Computed values

r2SCAN+rVV10 run on YZnSn in P63/mmc finished: bulk modulus K = 73 GPa